First-principles data

1. Ca<sub>2</sub>Al<sub>2</sub>O<sub>5</sub> (dicalcium aluminate) [No. 46]: HSE06 hybrid DFT computed E<sub>g</sub>^dir 5.31 eV